DFT results

Within r2SCAN with HSE06 band edges, ScSi in contact with InGaP2 (001) (remark: this method failed a lab check: a barrier's change between two contacts on one III–V crystal; this method failed a lab check: a barrier's change between two nitrides or other such compounds on Si or Ge) is found to have an electron barrier of 0.61 eV and a hole barrier of 1.12 eV.

amorphous ZrxHf1−xO2 (x = 0.9) on 1L-MoTe2 was studied in r2SCAN with hybrid band edges (remark: a learned potential made the glass; this method failed its lab check), where its electron barrier equals 1.371 eV and its hole barrier equals 2.832 eV.

Within r2SCAN+rVV10 with HSE06 band edges, the ZrO2 (001) (tetragonal zirconia structure)–Co (0001) interface is found to have an electron barrier of 1.31 eV.

the ZrSe3/PtTe2 vdW heterojunction was studied in r2SCAN+rVV10 (remark: unreliable, as it has next to no gap), where its binding energy equals 16.44 meV/Å², its spacing equals 3.607 Å and its interface dipole equals 0.113 eV.